| compound | system | theory | rise of the SiH (at 76.25 fs) [Å] | rise of the SiH (at 94.46 fs) [Å] | rise of the SiH (at 115.8 fs) [Å] |
|---|---|---|---|---|---|
| initially clean Si(100)-p(2×2) (asymmetric dimers) with 3.4 H/nm² added | recoil ejection of SiH from the surface, single trajectory, recoil energy 9.649 eV, whole SiH group kicked along the outward surface normal, 3 Si–Si bonds to the surface, group's Si atom 1.39 Å below the topmost atom, 1.18 nm² cell, 0 K | r2SCAN molecular dynamics | 3.52 | 4.01 | 4.51 |